Computed values

With PBEsol, we obtain for Ni substituting for Au in Nb3Au [Pm-3n] (1 in 8) an a of 5.154 Å, a ⟨d⟩ from the doped site to its 12 NNs of 2.817 Å and an atomic volume change ΔΩ/Ω0 of -0.938 %.

With r²SCANh, we obtain for a (11-20)-oriented Mg2Zn2S3Se surface [#156] (9.9 Å film) a calculated band gap of 3.62 eV.

With r²SCAN+D4, we obtain for a free-standing 2D crystal of aluminum chloride (AlCl3) [#12] (2 layers) a cleavage energy Ecl of 0.16 J/m2.

Calculations on a (11-20) slab of Co2GaAl2 intermetallic [#156] (8.0 Å film) with PBEsol yield a N(E) within ~0.2 eV of EF of 0.871 states/eV per atom.

With PBE, we obtain for a (100) slab of tungsten molybdenum silicide (W2MoSi6) [#69] (6.8 Å film) an E_vac − EF of 4.29 eV.

With PW91, we obtain for a (11-20)-oriented ordered Sn0.5Ge0.5 surface [#186] (8.6 Å film, hydrogen-capped) an E_vac − E_VBM of 4.73 eV.

With PBE, we obtain for Cs3RbGa4S8 [C2] an energy of mixing ΔE_mix (reference states: CsGaS2 and RbGaS2, both in space group C2/c) of 1.875 meV/atom.

With PBE, we obtain for NbMo3Co8 intermetallic [#115] a N(E) within ~0.4 eV of EF of 1.607 states/eV per atom, a spin polarization around the Fermi energy of -15.77 %, a maximum spin magnetic moment on a single atom of 0.723 μ_B and an energy of mixing ΔE_mix (reference states: NbCo2 and MoCo2, both in space group Fd-3m) of 1.134 meV/atom.

Calculations on a (110) slab of aluminum scandium gallium nitride (AlScGaN3) [#107] (8.6 Å film) with TPSS yield an electron affinity (EA) of 2.37 eV.

With PBE, we obtain for N substituting for S (site 2 of 3) in W2S3Se [P3m1] (1 in 12) (remark: doubtful) a total spin magnetic moment of the cell of 0.000 μ_B and a maximum spin magnetic moment on a single atom of 0.000 μ_B.

Calculations on a free-standing 2D crystal of MoSeTe [#186] (2 layers) with rev-vdW-DF2 (remark: doubtful) yield an electron band mass of 0.65 m₀.

Calculations on strontium calcium titanium oxide (SrCaTi2O6) [#121] with rSCAN yield a calculated largest spacing between adjacent energy levels near the Fermi level of 2.574 eV and a calculated gap between the highest occupied and lowest unoccupied levels of 2.574 eV.

Calculations on a (11-20)-oriented ordered Mg0.5Cd0.5Se surface [#156] (6.5 Å film) with AM05 yield an E_vac − E_VBM of 5.99 eV.

Calculations on a (110) film of Li (about 10 Å thick, with Na for the outermost Li) with PBEsol yield a N(E) within ~0.2 eV of EF of 0.489 states/eV per atom.

Calculations on MgCd2Se2S [#4] with GLLB-SC yield a calculated band gap of 2.88 eV.

With r2SCAN, we obtain for lanthanum copper nickel oxide (La4CuNiO8) [#65] (remark: doubtful: it includes the strain energy of another functional's geometry) a formation energy per atom of -2.94 eV atom⁻¹.

With PBE, we obtain for Hf2TiC3 [Immm] (remark: doubtful: it includes the strain energy of another functional's geometry) a formation energy per atom of -0.92 eV atom⁻¹.

With PBE, we obtain for a (10-10) slab of W2Mo intermetallic [#164] (15.4 Å film) a N(E) within ~0.2 eV of EF of 0.586 states/eV per atom.

Calculations on a neutral missing K atom in ordered Na0.5K0.5Cl [#166] (28-atom cell, from the pure elements) with SevenNet-l3i5 (machine-learned potential) yield an E_form of 3.81 eV.

Calculations on a neutral missing N atom (next to 1 Al and 3 Ga) in gallium aluminum nitride (GaAl2N3) [#156] (24-atom cell) with LDA (remark: doubtful) yield a total spin magnetic moment of the cell of 0.000 μ_B and a maximum spin magnetic moment on a single atom of 0.000 μ_B.

With PBE+D3(BJ), we obtain for a neutral missing Zr atom in ZrSnS2Te2 [#156] (24-atom cell) (remark: doubtful: the cell, or its vacuum, may be too small for this result) a N(E) within ~0.4 eV of EF of 0.364 states/eV per atom.

With HSEsol, we obtain for a Hf dopant on a Mo site in WMoSTe3 [#156] (1 in 4) a calculated gap between the highest occupied and lowest unoccupied levels of 0.017 eV.

With LDA, we obtain for CoPd3Ni2 [C2/m] an a of 13.46 Å, a lattice parameter b of 2.629 Å, a c lattice constant of 4.409 Å, a volumetric mass density of 11.07 g/cm^3, a ⟨dNN⟩ of 2.553 Å and a conventional unit-cell parameter β of 107.7 deg.

Calculations on a neutral B vacancy (next to 5 B and 1 P) in B6P [R-3m] (28-atom cell, P-rich) with PBEsol yield an E_form of 4.62 eV.